First-principles data

r2SCAN predicts that NaYF4 [I41/amd] has a density of 3.99 g cm⁻³ and a cohesive energy (E$_{coh}$) of 5.44 eV per atom. As measured, NaYF4 (β, fluorite structure, Fm-3m) has a density of 3.87 g/cm³ (298 K). r2SCAN+rVV10 gives orthorhombic Cs$_3$VTe$_4$ [#62] a density of 4.53 g cm⁻³, a decomposition energy (negative if stable) of -8 meV/atom and a cohesive energy (E$_{coh}$) of 3.15 eV per atom. r2SCAN+rVV10 gives cubic Cd$_3$BeSe$_4$ [#215] a density of 5.47 g cm⁻³, a decomposition energy (negative if stable) of 37 meV/atom and a cohesive energy (E$_{coh}$) of 3.07 eV per atom. r2SCAN predicts that cubic CoNi$_3$H$_8$ [#221] has a density of 6.26 g cm⁻³, a decomposition energy (negative if stable) of 80 meV/atom, a cohesive energy (E$_{coh}$) of 3.04 eV per atom and a total DOS at the Fermi energy of 0.16 per eV per atom. r2SCAN predicts that cubic Gd$_2$Po$_2$O$_7$ [#227] has a density of 8.58 g cm⁻³, a decomposition energy (negative if stable) of 62 meV/atom and a cohesive energy (E$_{coh}$) of 5.17 eV per atom. r2SCAN predicts that cubic LiAg$_3$ [#221] has a density of 8.30 g cm⁻³, a decomposition energy (negative if stable) of 6 meV/atom, a cohesive energy (E$_{coh}$) of 2.66 eV per atom and a total DOS at the Fermi energy of 0.28 per eV per atom. r2SCAN gives CuInS2 [P3m1] a density of 5.21 g cm⁻³, a decomposition energy (negative if stable) of 89 meV/atom and a cohesive energy (E$_{coh}$) of 3.60 eV per atom. In the lab, CuInS2 (tetragonal, I-42d) shows a density of 4.73 g/cm³. r2SCAN predicts that hexagonal ScHfInN [#187] has a density of 8.65 g cm⁻³, a decomposition energy (negative if stable) of -2 meV/atom, a cohesive energy (E$_{coh}$) of 5.67 eV per atom and a total DOS at the Fermi energy of 0.22 per eV per atom. r2SCAN predicts that Cs2LaGaTe4 [C2/m] has a density of 4.54 g cm⁻³, a decomposition energy (negative if stable) of 104 meV/atom and a cohesive energy (E$_{coh}$) of 3.39 eV per atom. r2SCAN gives diaspore (AlO(OH)) [Pnma] a density of 3.38 g cm⁻³, a decomposition energy (negative if stable) of -22 meV/atom and a cohesive energy (E$_{coh}$) of 5.40 eV per atom. In the lab, AlO(OH) (Pnma) shows a density of 3.378 g/cm³ (diaspore, 298 K, X-ray density). r2SCAN gives orthorhombic Pd$_5$Si$_3$ [#55] a density of 8.78 g cm⁻³, a decomposition energy (negative if stable) of 140 meV/atom, a cohesive energy (E$_{coh}$) of 4.81 eV per atom and a total DOS at the Fermi energy of 0.39 per eV per atom. r2SCAN gives MgSiO3 post-perovskite [Cmcm] a density of 4.10 g cm⁻³, a decomposition energy (negative if stable) of 246 meV/atom and a cohesive energy (E$_{coh}$) of 5.80 eV per atom. When MgSiO3 (enstatite, Pbca) is measured, the density is 3.19 g/cm³ (initial density before shock). r2SCAN gives trigonal Mg$_4$Nb$_2$O$_9$ [#165] a density of 4.39 g cm⁻³, a decomposition energy (negative if stable) of -16 meV/atom and a cohesive energy (E$_{coh}$) of 6.02 eV per atom. r2SCAN predicts that trigonal Cu$_3$SiTe$_3$ [#162] has a density of 6.07 g cm⁻³, a decomposition energy (negative if stable) of 115 meV/atom and a cohesive energy (E$_{coh}$) of 3.32 eV per atom. r2SCAN+rVV10 predicts that rhombohedral ZnGaSbTe [#160] has a density of 5.63 g cm⁻³ and a cohesive energy (E$_{coh}$) of 2.85 eV per atom. r2SCAN+U predicts that tetragonal TlCuO [#87] has a density of 7.82 g cm⁻³ and a decomposition energy (negative if stable) of 17 meV/atom. PBEsol gives TaNb2Ga [P42/mmc] a density of 10.77 g cm⁻³, a decomposition energy (negative if stable) of 75 meV/atom and a total DOS at the Fermi energy of 1.43 per eV per atom. r2SCAN+U predicts that monoclinic Na$_3$Cu$_2$AuO$_6$ [#12] has a density of 5.57 g cm⁻³ and a decomposition energy (negative if stable) of 32 meV/atom. HSE06 gives rhombohedral thulium(III) oxide [#167] a density of 9.35 g cm⁻³ and a decomposition energy (negative if stable) of 51 meV/atom. Measurements on Tm2O3 (Ia-3) find a density of 8.9 g/cm³. r2SCAN gives rhombohedral CdGe$_4$Si$_4$S [#160] a density of 4.13 g cm⁻³, a decomposition energy (negative if stable) of 47 meV/atom and a cohesive energy (E$_{coh}$) of 3.93 eV per atom. r2SCAN gives monoclinic CaMg$_2$(CO$_3$)$_3$ [#9] a density of 2.83 g cm⁻³, a decomposition energy (negative if stable) of 42 meV/atom and a cohesive energy (E$_{coh}$) of 5.84 eV per atom. r2SCAN+rVV10 gives orthorhombic KGaSb$_3$As [#62] a density of 5.05 g cm⁻³ and a cohesive energy (E$_{coh}$) of 2.91 eV per atom. r2SCAN predicts that MgAl2Si2 [P-3m1] has a density of 2.35 g cm⁻³, a decomposition energy (negative if stable) of 39 meV/atom, a cohesive energy (E$_{coh}$) of 3.67 eV per atom and a total DOS at the Fermi energy of 0.13 per eV per atom. LDA predicts that monoclinic Ba$_7$PbBe$_4$Ti$_7$O$_{26}$ [#8] has a density of 6.19 g cm⁻³.